Calculated properties

VASP (PBE, one k-point) run on Te impurity in 1.7-µm-thick silicon with a doping concentration of 2 × 10¹⁴ cm⁻³ finished: energy of the first level measured from the valence-band edge = 0.506 eV, energy of the last level below the conduction-band edge = 0.382 eV, log10 of the dark current density = -16.6 A/cm²